Computed values

At the r2SCAN meta-GGA level, the (100) facet of orthorhombic Y₂Cu₃Si in Pmm2 shows a surface energy per unit area of 1.4 J/m².

According to r2SCAN meta-GGA, the (110) facet of cubic Be₃₂Se₃₁I in P4̄3m has a surface energy per unit area of 0.5 J/m².

At the r2SCAN meta-GGA level, the (001) facet of orthorhombic ScIrCu in Imma shows a surface energy per unit area of 1.9 J/m².

According to r2SCAN meta-GGA, the (101̄4) facet of rhombohedral ZnScGaO₄ in R3m (remark: may be polar) has a surface energy per unit area of 1.5 J/m².

According to r2SCAN meta-GGA, the (001) facet of orthorhombic Fe₃CoB₄ in Amm2 has a surface energy per unit area of 2.4 J/m².

At the r2SCAN meta-GGA level, the (001) surface of Ca7Ti8SnO24 in I-4m2 shows a surface energy per unit area of 1.1 J/m².

At the r2SCAN meta-GGA level, the (101) facet of orthorhombic Y₂Al₃Si₄ in Cmce shows a surface energy per unit area of 0.9 J/m².

At the r2SCAN meta-GGA level, the (032) facet of triclinic Tm₁₃In₂ in P1̄ shows a surface energy per unit area of 1.1 J/m².

According to r2SCAN meta-GGA, the (103) facet of orthorhombic AcSn₅ in Immm has a surface energy per unit area of 0.5 J/m².

According to r2SCAN meta-GGA, the (001) facet of monoclinic Ba₄PtSn₁₁O₁₆ in Pm has a surface energy per unit area of 0.4 J/m².

At the r2SCAN meta-GGA level, the (130) facet of orthorhombic Rh₈Zn₅B₄ in Cmmm shows a surface energy per unit area of 1.9 J/m².

At the r2SCAN meta-GGA level, the (100) facet of cubic Mg₃ScO₄ in Pm3̄m shows a surface energy per unit area of 0.5 J/m².

According to r2SCAN meta-GGA, the (331) facet of cubic NdIr₂ in Fd3̄m has a surface energy per unit area of 1.9 J/m².

According to r2SCAN+rVV10, the (011̄2) facet of trigonal TiTaN in P3m1 has a surface energy per unit area of 3.1 J/m².

According to r2SCAN+rVV10, the (114) facet of tetragonal YbAgS₂ in I4₁/amd (remark: perhaps lowered by a distortion) has a surface energy per unit area of 0.9 J/m².

According to r2SCAN meta-GGA, the (111) surface of Ag2ZnAl in Pmm2 has a surface energy per unit area of 0.9 J/m².

At the r2SCAN+rVV10 level, the (110) facet of triclinic AuSc₃O₆ in P1̄ shows a surface energy per unit area of 1.1 J/m².

At the r2SCAN meta-GGA level, the (110) facet of B2 MnRh shows a surface energy per unit area of 1.9 J/m².

At the r2SCAN meta-GGA level, the (213̄1) facet of Chevrel-phase PbMo₆S₈ shows a surface energy per unit area of 0.5 J/m².

According to r2SCAN meta-GGA, the (001) facet of monoclinic BaTeO₄ in P2₁/c has a surface energy per unit area of 0.5 J/m².

According to r2SCAN meta-GGA, the (100) facet of tetragonal CaCr₄C₄ in I4/m has a surface energy per unit area of 1.8 J/m².

According to r2SCAN meta-GGA, the (010) surface of WSi15C16 in Cm has a surface energy per unit area of 2.5 J/m².

At the r2SCAN meta-GGA level, the (21-30) surface of SrZn7O8 in P3m1 shows a surface energy per unit area of 0.7 J/m².

According to r2SCAN meta-GGA, the (010) surface of Pd4Ge in P-1 has a surface energy per unit area of 1.4 J/m².

According to r2SCAN meta-GGA, the (110) facet of tetragonal Ta₄NiB in P4/mcc (no spin) has a surface energy per unit area of 3.2 J/m².

According to r2SCAN meta-GGA, the (01-11) surface of MgPt2Ga2 in P-3m1 has a surface energy per unit area of 1.0 J/m².

At the r2SCAN+rVV10 level, the (001) facet of tetragonal TlPb₄Se₅ in I4/mmm shows a surface energy per unit area of 0.3 J/m².

At the r2SCAN meta-GGA level, the (145̄0) facet of rhombohedral Ca₃Au₄ in R3̄ shows a surface energy per unit area of 0.7 J/m².

According to r2SCAN+U+rVV10, the (421̄) facet of monoclinic Gd₂MoO₆ in C2/c has a surface energy per unit area of 1.0 J/m².

According to r2SCAN+U, the (210) surface of LuCuO3 in Pnma has a surface energy per unit area of 1.4 J/m².

According to r2SCAN+rVV10, the (101) facet of orthorhombic LaSb₂ in Cmce has a surface energy per unit area of 0.8 J/m².

According to r2SCAN meta-GGA, the (210) facet of orthorhombic VCoGe in Pnma has a surface energy per unit area of 1.9 J/m².